Computed values

Ir3Co4Rh [P4mm], at 6 GPa by SevenNet-0 (machine-learned potential) => volume per atom 12.3 Å3/atom
Fe3Si2 [R-3m] by DFT-PBEsol => unit-cell parameter a 4.835 Å, c 17.93 Å, theoretical density 6.142 g/cm^3, mean NN distance 2.371 Å
In2CoNiSn2 [R3m], +1.6% biaxial strain in the (11-20) plane by DFT-r2SCAN => density of states within about 0.2 eV of the Fermi energy 0.558 states/eV per atom, strain energy per atom 4.705 meV per atom, ⟨σ∥⟩ (tension positive) 2.452 GPa
GePt3RuSi3 [R3] by DFT-r2SCAN => density of states within about 0.2 eV of the Fermi energy 0.360 states/eV per atom
GaIn7P5Sb3 [R3m], under biaxial strain of +1.5% in the (0001) plane by mBEEF => calculated energy band gap 0.00 eV
B5InPSb5 [P3m1] by AM05 => density of states within about 0.4 eV of the Fermi energy 0.219 states/eV per atom
CdMn2O4 [Imma] by HSE03 => net magnetization 0.29 μ_B/atom
AuHf4Pt3 [Pm] by DFT (LDA) => density of states within about 0.2 eV of the Fermi energy 0.495 states/eV per atom
CuNi2Sn4 [R-3m] by DFT (LDA) => density of states within about 0.2 eV of the Fermi energy 0.369 states/eV per atom
W4Mn3 [R-3m] by DFT-PBEsol => volume per atom 13.8 Å3/atom
OTeZr [P6_3mc] by rev-vdW-DF2 => spectral reflectance at 589 nm 40.89 %, index of refraction at 589 nm 3.554, extinction coefficient at 589 nm 1.820, index of refraction at 193 nm 1.674, extinction coefficient at 193 nm 1.975
Ge2STe [R3m], under biaxial strain of -0.75% in the (0001) plane by optB88-vdW => volume per atom 25.6 Å3/atom
C4Cl3CoO4Ge [R3], at 0.5 GPa by HSE06+D3(BJ) => volume per atom 18.6 Å3/atom
AgClMg2O6 [R3] by DFT-r2SCAN => density of states within about 0.2 eV of the Fermi energy 0.934 states/eV per atom
BiN2Y2 [I4/mmm] by DFT-r2SCAN => density of states within about 0.2 eV of the Fermi energy 0.893 states/eV per atom
H4MgNa2 [I4/mmm] by DFT-r2SCAN => ΔEf -0.28 eV/atom
BaSrTe4Tl4 [P2/m] by r2SCAN+rVV10 => volume per atom 37.1 Å3/atom
CsAgO2 [Pmmm] by HSE12 => calculated energy band gap 2.65 eV
B4CrFe [P6/mmm] by MS-PBEl => net magnetization 0.51 μ_B/atom
CdCu2Se4Sn [Pmm2], under +4.5% shear between [001] and [010] by DFT-r2SCAN => mean NN distance 2.452 Å, minimum first-shell distance around Se 2.389 Å, distance from Se to its farthest first-shell neighbor 2.726 Å
AuMn2RuSb2 [P-4m2], uniaxial strain ∥ [110]: +1% by DFT (LDA) => net magnetization 1.17 μ_B/atom
Al2SSe2 [I4_1md] by DFT-HSE06 => unit-cell parameter a 6.975 Å, c 11.26 Å, theoretical density 2.958 g/cm^3, mean NN distance 2.286 Å, minimum first-shell distance around S 2.203 Å, distance from S to its farthest first-shell neighbor 2.203 Å
AsB4BiSb2 [Amm2], (001) plane strained biaxially by +1.6%, remaining dimensions unchanged by GW (G0W0@HSE06) => calculated energy band gap 1.02 eV
NaLiGeTeO6 [R3] by WC => effective mass of electrons 0.49 m0